Simulation summary

1. vacant oxygen site to which H and F have been added near the boundary between an amorphous SiO2 film and the underlying amorphous InGaZnO4 (model #2), 6.6 Å from interface 1 on the amorphous InGaZnO4 side: TASK (remark: one site in one model; shallow levels aren't counted) equilibrium trap charge state with E_F at E_v of a-InGaZnO4 2 e, thermodynamically stable charge state for E_F at the a-InGaZnO4 CBM 0.00 e